First-principles data

Task: estimate the DFT (r2SCAN) result for Ca2Al3Si(11-23) surface (R-3m, No. 166).
Answer: E_surf 0.99 J/m²

Task: estimate the r2SCAN+rVV10 result for SiPN3(1 1 0) surface (Pmn21, No. 31).
Answer: E_surf 1.50 J/m²

Task: estimate the DFT (r2SCAN) result for HfVMo(0 1 3) surface (Imma, No. 74).
Answer: E_surf 2.63 J/m²

Q: What does DFT (r2SCAN) give for Sc3Co8Sn(01-15) surface (R3m, No. 160)?
A: The E_surf is 1.91 J/m².